Computed values

crystal; space group; method; atomic volume [Å^3/atom]
SrP3; #12; r2SCAN; 22